DFT results

an isolated slab with 5 metal-atom layers built from bulk ferroelectric Pca21 ZrO2 in the (111) orientation (polar axis c, 1×2 cell, with 1 × (O²⁻ added on the positive face and O²⁻ taken off on the negative face) per 92 Å² cell) was studied in r²SCAN+rVV10 (remark: not checked against measurements), where its longitudinal surface stress along the 7.17 Å edge of the surface cell (negative if compressive) equals 3.94 N/m, its surface stress f⊥ (perpendicular to the 7.17 Å cell edge, positive for tension) equals 2.71 N/m and its magnitude of the surface stress fxy (x along the 7.17 Å cell edge) equals 0.10 N/m.